Calculated properties

Pd₈GaGe₂ (Immm), (001) surface, 5.8 Å film by GGA-PBEsol => calculated energy band gap 0.00 eV
CsScCdBr₆ (P312), (11-20) surface, 7.0 Å film by HSE06 (remark: doubtful: it includes the strain energy of another functional's geometry) => γ_surf 0.09 J/m^2
Ba₂CdAsBi (Cmc2₁) by HSE06 => calculated energy band gap 0.40 eV
TiCu₃O₄ (Cm) by HISS => DOS within ~0.2 eV of E_F 0.200 states/eV per atom
Bi₄V₂O₁₁ (P-1), neutral vanadium antisite on the bismuth site (site 2 of 2), 34-atom cell by r2SCAN+D3(BJ) => cell spin magnetic moment 2 μB, highest spin moment of any atom 1.584 μB
YbFeGe (C2/m), (010) surface, 4.1 Å film by PBEsol+SOC => γ_surf 1.35 J/m^2
RuPdGa₂ (Fm-3m), (110) surface, 10.7 Å film by HSEsol (remark: doubtful) => DOS within ~0.2 eV of E_F 0.274 states/eV per atom
Pd₂Au₂Ag₃ (C2/m) by EAM (force field) => atomic volume 16.1 Å³/atom
MgTaN₂ (I4₁/amd), O_N, 1 in 16 by r²SCAN => a-axis length 4.295 angstrom, c 8.834 angstrom, average distance from the dopant site to its 6 nearest neighbors 2.220 angstrom, relative variation of the volume per atom 0.210 %
Mo₅Ag₂ (I4/mmm) by MVS => DOS within ~0.4 eV of E_F 0.803 states/eV per atom
Au₂Ag (I4/mmm), neutral Bᵢ, 27-atom cell by r²SCAN => largest atomic shift in the host crystal 0.138 angstrom
YIrZn (Cmcm), Pd substituting for Ir, 1 in 12 by r²SCAN => DOS within ~0.4 eV of E_F 0.455 states/eV per atom
A15 Nb₃Ga (Pm-3n) by LAK => DOS within ~0.4 eV of E_F 1.138 states/eV per atom
TlHfS₂F (P2₁/m) by r²SCAN => ΔE_f -2.00 eV/atom
SnTe₅ (P2/m), (100) surface, 21.9 Å film by optB86b-vdW => DOS within ~0.2 eV of E_F 0.669 states/eV per atom
Sn3GeO8 (Immm), (010) surface, 9.9 Å film by r²SCAN => calculated energy band gap 0.84 eV
padmaite (PdBiSe), (001) surface, 12.8 Å film by r²SCAN => calculated energy band gap 0.00 eV; vs experiment: bulk PdBiSe (P213): band gap = 0 eV (a metal, no gap)
TiVCoAl (F-43m), (110) surface, 6.3 Å film by r²SCAN (remark: doubtful) => magnetic moment 0.75 Bohr magnetons per atom
Sc₂AgGa (Fm-3m), neutral Ga_Ag, 32-atom cell, from the pure elements by HSE06 (remark: doubtful: it includes the strain energy of another functional's geometry) => E_f -0.44 eV
Pt₅InGe (P4/mmm), Ir_Pt (12-fold site), 1 in 20 by r²SCAN => DOS within ~0.4 eV of E_F 0.511 states/eV per atom
Pd₁₃Cu₃ (Amm2), Ni_Pd (site 3 of 7), 1 in 26 by GGA-PBEsol => substitution energy E_sub 0.14 eV
RhAsP (P1) by r²SCAN => calculated widest band gap in the vicinity of the Fermi level 0.540 eV, calculated gap between the highest occupied and lowest unoccupied levels 0.540 eV
Zr₃AlC₂ MAX phase, Pb_Zr (6-fold site), 1 in 18 by HISS => DOS within ~0.4 eV of E_F 0.227 states/eV per atom
LaNi₂SnP (P4/nmm), (100) surface, 10.6 Å film by HSEsol => calculated energy band gap 0.00 eV